DFT results

Crystal & Symmetry & Functional & Result \\
\hline
Ca2NF & R3m & r2SCAN & distance between the nearest calcium and nitrogen atoms 2.36 Å; distance between the nearest calcium and fluorine atoms 2.56 Å \\
CuMg6Si & Amm2 & r2SCAN & ε″ (interband, 0.5 eV) 122; ε″ (interband, 0.75 eV) 88; ε″ (interband, 1 eV) 62; ε″ (interband, 1.25 eV) 43; ε″ (interband, 1.5 eV) 32; ε″ (interband, 2 eV) 18 \\